hybrid DFT (HSE06) run on Tl2CdGeS4 (I-42m) finished: atomic volume = 25.6 A^3/atom
DFT-LDA run on YRuP (P-62m), neutral H interstitial, 27-atom cell, from the pure elements (remark: doubtful: it includes the strain energy of another functional's geometry) finished: defect formation energy = -0.32 eV